Computed values

| compound | symmetry | theory | energy of mixing from In3Sb3SeTe8 and In3Sb3SeS8 in the Cm structure [meV/atom] |
|---|---|---|---|
| In3Sb3SeTe4S4 | No. 8 | PBE+D3(BJ) | 16.69 |